[DFT (r2SCAN)] Zn5Se4S (space group R3m): bulk modulus = 67 GPa
[DFT (r2SCAN)] Mg8CoAl15O32 (space group R-3m): bulk modulus = 201 GPa
[DFT (r2SCAN)] ordered Pt3Cd0.5Zn1.5 (space group P21/m): bulk modulus = 200 GPa
[DFT (r2SCAN)] dimolybdenum nitride (space group I41/amd): bulk modulus = 320 GPa [lab value: Mo2N (phase not stated): bulk modulus = 301 GPa]
[DFT (r2SCAN)] Fe2Rh (space group Cmcm): bulk modulus = 201 GPa
[DFT (r2SCAN)] U2Ir3Ga (space group P63/mmc): bulk modulus = 199 GPa
[DFT (r2SCAN)] BaAuAs (space group P63/mmc): bulk modulus = 58 GPa
[DFT (PBEsol)] Ti2CuSb3 (space group P-4m2): bulk modulus = 106 GPa
[DFT (r2SCAN)] La3Cu4 (space group Cmcm): bulk modulus = 62 GPa
[DFT (LDA)] Ti3Ru (space group Immm): bulk modulus = 168 GPa
[DFT (r2SCAN)] gadolinium oxyorthosilicate (space group P21/c): bulk modulus = 138 GPa
[r2SCAN+rVV10] InV3O9 (space group C2/c): bulk modulus = 32 GPa
[r2SCAN+rVV10] Zr5Te6 (space group P-3m1): bulk modulus = 78 GPa
[r2SCAN+rVV10] Ta2MoSeS5 (space group Cm): bulk modulus = 53 GPa
[DFT (r2SCAN)] Ru3Rh (space group Pmmn): bulk modulus = 326 GPa
[r2SCAN+U] ZnMo2O4 (space group Fd-3m): bulk modulus = 170 GPa
[DFT (r2SCAN)] Mn5Ga2Si (space group C2/m): bulk modulus = 128 GPa
[DFT (r2SCAN)] Y2NiGaSi5 (space group Amm2): bulk modulus = 95 GPa
[DFT (r2SCAN)] Ru2SiB2 (space group I4/mmm): bulk modulus = 301 GPa
[DFT (r2SCAN)] ordered Hf0.25Ti0.75C (space group R-3m): bulk modulus = 255 GPa
[DFT (r2SCAN)] ScCoGe (space group Pnma): bulk modulus = 116 GPa
[DFT (r2SCAN)] Sr2La8SnSi5O26 (space group P1): bulk modulus = 118 GPa
[r2SCAN+rVV10] ordered ZnTe0.5Se0.5 (space group R3m): bulk modulus = 59 GPa
[DFT (r2SCAN)] Cs2LiAsO4 (space group Cmc21): bulk modulus = 34 GPa
[DFT (r2SCAN)] ScRuB2 (space group Pnma): bulk modulus = 217 GPa
[DFT (r2SCAN)] Gd4Si3S12 (space group P21/c): bulk modulus = 36 GPa
[r2SCAN+rVV10] CdBeTe2 (space group I-42d): bulk modulus = 51 GPa
[DFT (r2SCAN)] Cr2Ni (space group P42/mnm): bulk modulus = 124 GPa
[DFT (r2SCAN)] Zr2CN (space group R-3m): bulk modulus = 247 GPa
[DFT (r2SCAN)] HfZr26P27 (space group Fm-3m): bulk modulus = 142 GPa
[DFT (PBEsol)] Ti2TaC2 (space group C2/c): bulk modulus = 205 GPa
[DFT (r2SCAN)] ZrTaTc2 (space group Fm-3m): bulk modulus = 224 GPa